Computed values

We ran r2SCAN on an O atom (bonded to 3 Ga; 3.33 Å from the defect) at interstitial H (charge -1; as H on metal; nearest metals Zn at 1.6 Å, Ga at 1.7 Å, Ga at 3.0 Å, Ga at 3.1 Å and Ga at 3.6 Å) in amorphous Ga-Zn oxide (Ga:Zn = 5:1) (remark: such values missed their lab check; a learned potential made the glass; usually not the lowest form at this charge) and found that its ¹⁷O C_Q is 6.33 MHz and its EFG asymmetry parameter η is 0.38.
We ran HSE06 on r2SCAN geometries on an O atom (bonded to 1 In and 3 Zn at 1.95 to 2.12 Å) in amorphous In-Ga-Zn-O (In:Ga:Zn = 1:4:1) (quenched structure 4, no defects) (remark: such values missed their lab check; a learned potential made the glass) and found that its ¹⁷O C_Q is 2.19 MHz.
When the reaction Al(CH3CH(CH2)CH3)3* → Al(CH3CH(CH2)CH3)2* + CH3CH(CH2)CH3* on Al/Ni-terminated NiAl(110) precovered with 1.2 iPr-amd per nm² (1.64 nm² cell, iPr-amd: N,N'-diisopropylacetamidinate) is calculated with harmonic transition-state theory on r2SCAN+rVV10//rev-vdW-DF2 (remark: the same calculation in rev-vdW-DF2 missed its lab check on clean surfaces' barriers; getting through the layer probably has a higher barrier; may be too fast, as any rise to the separated fragments isn't counted), the log10 of the probability of reaction per impinging gas molecule at 300 °C, provided the layer does not block it is -5.3.
We ran r2SCAN on a Si vacancy near the SiO2/Si0.5Ge0.5(001) interface (Si0.5Ge0.5 strained to Si) (d_int = 4.9 Å in Si0.5Ge0.5 (interface #1), 1NN shell: 2 Ge, 2 Si) (remark: one site in one model; shallow levels aren't counted; a nearby site is lower; a lower state of another sort isn't counted) and found that its stable charge state at the VBM of Si0.5Ge0.5 is -1 e and its q(E_F = E_CBM), Si0.5Ge0.5 is -2 e.
When Ag at an Mo site in a-Mo2C (averaged over the different sites) is calculated with RPBE on r2SCAN geometries (remark: not checked against measurements; a learned potential made the glass), the site-substitution energy against elemental bulk Ag and Mo is 1.94 eV.
We ran r2SCAN on an excess Ru atom in non-crystalline W50Si20N30 (largest-void insertion with ionic relaxation, mean of the per-site values) (remark: not checked against measurements; a learned potential made the glass; an estimate, as the glass settled further at some sites) and found that its solution energy with bulk ruthenium as the reference state is 0.36 eV.
When 2H-stacked MoTe2 (P63/mmc) in which iodine substitutes for 1% of the tellurium atoms (impurity density 2.6×10²⁰ cm⁻³) (bulk layered host at its undoped r2SCAN+rVV10 lattice constants, regularly spaced neutral dopants, without spin-orbit effects) is calculated with r2SCAN on r2SCAN+rVV10 geometries (remark: not checked against measurements), the Fermi energy referenced to the CBM (RBA, dopant-free host, same electron density) is 0.079 eV and the DOS at the Fermi level in the rigid-band approximation (undoped host, same electron density) is 5.1e+21 per eV per cm³.
When an O atom (bonded to 1 Ga and 2 Zn; 2.86 Å from the defect) at an O vacancy (charge +2; the missing O was bonded to 1 Ga and 3 Zn; nearest metals Zn at 2.3 Å, Zn at 2.5 Å, Zn at 2.6 Å, Ga at 2.8 Å and Zn at 3.2 Å) in amorphous In-Ga-Zn-O (In:Ga:Zn = 1:3:6) is calculated with LAK on r2SCAN geometries (remark: such values missed their lab check; a learned potential made the glass; includes a lasting rearrangement of the glass), the ¹⁷O C_Q is 4.13 MHz.
When the elementary step SiI3CH3* → SiI2CH3* + I* on the Si-terminated (210) surface of HfSi (cell with b < c < a) is calculated with harmonic transition-state theory on optB88-vdW//rev-vdW-DF2 (remark: the same calculation in rev-vdW-DF2 missed its lab check on barriers; it probably has a faster way to split; no saddle was found on the path), the log10(k_rev/s⁻¹) at 300 °C, per site at unit coverages is 4.3 and the log10 of the reactive uptake coefficient per gas-surface collision at T = 300 °C is 0.0.
We ran PBEsol on HSE06 geometries on a pair made of a Si dopant on a Ga site and a Ga-site vacancy in 3C-gallium phosphide (charge +1, spin 3/2, about Cs symmetry, nucleus: Si with 4 P at 2.26 to 2.29 Å, part of the defect, 5.97 Å from the atom with the most spin) (remark: the ground state is unsure; not a gapped ground state in this method; the isotropic part lacks core polarization) and found that its isotropic HFCC of ²⁹Si is -1.54 MHz and its ²⁹Si anisotropic hyperfine parameter b (with A∥ = a + 2b) is -0.40 MHz.
We ran PBEsol on the band of the Si-O stretch of O bonded to Hf and Si (mixed with the Hf-O stretch of O bonded to Hf and Si; one mode per cell) at the reacting site before the step Hf-O-H* + GaMe3 → Hf-O-GaMe2* + CH4 (earlier: HfCl4 binds at O-H and loses Cl as HCl, then H2O replaces the grafted group's Cl with OH, releasing HCl (three times)) on α-cristobalite SiO2(101) with a single-silanol density of 4.9 nm⁻² (1.6 nm² per periodic cell) and found that its average interatomic distance in the bonds that stretch is 1.619 Å.
When a Mn dopant on a Ti site in rutile titanium dioxide (N↑ − N↓ equivalent to 4 μB at q = +1 and 3 μB at q = 0) is calculated with HSE06 (remark: the same atoms are lower as another defect; depends on the cell's size; the host also self-traps holes; from an extrapolated curve; such barriers missed their lab check, and real ones can be far lower), the classical barrier for hole capture at charge state 0 (configuration-coordinate diagram) is 0.15 eV and the Marcus barrier for hole capture in charge state 0 is 0.15 eV.
When near-interface Si dangling bond (back bonds: 2 Si, 1 O) in SiO2 on Si(001) (1.2 Å into the Si from interface 1, total charge 0, reaction: Si-H + NH3 → Si-NH2 + H2) is calculated with HISS + transition-state theory with a kT/h prefactor (remark: one path at one site in one model; not checked against measurements), the log₁₀ of the forward reaction rate (s⁻¹) including zero-point energy at 125 °C is 3.4, the log₁₀ of the forward reaction rate (s⁻¹) including zero-point energy at 400 °C is 7.5, the log10 k_−1 (k_−1 in s⁻¹, reverse step, ZPE-corrected) at 125 °C is -0.1 and the log10 k_−1 (k_−1 in s⁻¹, reverse step, ZPE-corrected) at 400 °C is 5.5.
We ran PBEsol on HSE06 geometries on Si on Al's site in θ-Al2O3 (space group C2/m) (charge 0, spin 1/2, on the Al site with 4 O at a mean 1.77 Å, about C1 symmetry, nucleus: Si with 4 O at 1.69 to 1.75 Å, part of the defect and with the most spin) (remark: this charge is never the stable one; the isotropic part lacks core polarization) and found that its isotropic HFCC of ²⁹Si is -604 MHz and its ²⁹Si anisotropic hyperfine parameter b (with A∥ = a + 2b) is -29.4 MHz.
When low-density a-InGaZnO4 (4.75 g/cm³) with interstitial F (net charge -1, twofold-coordinated fluoride, F–In distances 2.10 and 2.23 Å) is calculated with r2SCAN (remark: a learned potential made the glass), the highest harmonic frequency from a partial Hessian of the defect atoms only is 390 cm^-1 and the Bader charge of that F is -0.78 e.
We ran HISS on a pair made of an As dopant on a N site and a native N interstitial in wurtzite gallium nitride (space group #186) (N↑ − N↓ equivalent to 0 μB at q = +3 and 1 μB at q = +2) (remark: it has rearranged away from the named sites; one charge is never the lowest (negative U); one vibration describes it poorly; such values missed their lab check) and found that its S (q = +3, from the q = +2 geometry) is 63, its effective phonon frequency ħΩ for charge state +3 in the +3/+2 configuration coordinate diagram is 29 meV and its effective phonon frequency ħΩ for charge state +2 in the +3/+2 configuration coordinate diagram is 17 meV.